| formula | symmetry | system | theory | remark | result |
|---|---|---|---|---|---|
| β-GaInO₃ | - | (100) surface, 12.7 Å thick film | LDA | doubtful: it includes the strain energy of another functional's geometry | surface energy 0.65 J/m2 |
| rocksalt SnTe | - | (001) surface, 9.4 Å thick film | LDA+SOC | doubtful: it includes the strain energy of another functional's geometry | surface energy 0.34 J/m2 |
| PtSiS | P2₁3, cubic | (001) surface, 11.7 Å thick film | r2SCAN | - | ionization energy 5.67 eV |
| CdMgSi₂As₄ | I-4, tetragonal | - | PBEsol | - | mean electron effective mass 0.13 m_e |
| ZrGeO₄ | Cmmm, orthorhombic | (010) surface, 16.9 Å thick film | PBE | - | mean distance to the nearest neighbour 1.955 Å; distance between the film's outermost nuclei 16.12 Å; shortest distance between two atoms 1.863 Å |
| Nb₂PdS₆ | C2/m, monoclinic | - | PBE+D3(BJ) | - | calculated band gap 0.00 eV |
| zincblende AlP | - | (110) surface, 17.4 Å thick film | PBEsol+D3 | - | electron affinity 4.47 eV |
| Sn₂RbAsBr₂ | P-6m2, hexagonal | neutral Rbᵢ center, 24-atom supercell, elemental reference states | r2SCAN | - | formation energy -1.20 eV |
| WGeSi | I4mm, tetragonal | - | PBE | doubtful: it includes the strain energy of another functional's geometry | formation energy -0.10 eV/atom |
| GeSi2N4 | Cc | - | PBE | doubtful: it includes the strain energy of another functional's geometry | formation energy -0.73 eV/atom |
| ε-InSe | P-6m2, hexagonal | ultrathin sheet, 2 ML | PBE+D3(BJ) | - | hole mass (harmonic mean over directions) 2.341 m_e |
| high-temperature clinoenstatite (MgSiO3) | C2/c | (001) surface, 4.9 Å film | r2SCAN+rVV10 | - | electron affinity 2.00 eV |